Calculated properties

crystal & system & method & remark & cation interlayer distance d_7,8, counted from the positive polar face [Å] \\
\hline
free-standing (011) slab of polar orthorhombic (Pca21) HfO2 with 8 cation layers & polar axis [001], adsorbates: F⁻ (positive face) and H⁺ (negative face), 1 each per 37 Å² & r²SCAN+rVV10 & not checked against measurements & 1.603 \\
free-standing (011) slab of polar orthorhombic (Pca21) ZrO2 with 8 cation layers & P along c, adsorption of 1 NH2⁻ on the P+ surface and 1 H⁺ on the P− surface per 38 Å² & r²SCAN+rVV10 & not checked against measurements & 1.618 \\
free-standing (011) slab of polar orthorhombic (Pca21) Hf0.5Zr0.5O2 with 8 cation layers & P ∥ c, alternating Hf/Zr planes, 3 H2O(ads)/37 Å² on each face & r²SCAN+rVV10 & not checked against measurements & 1.820 \\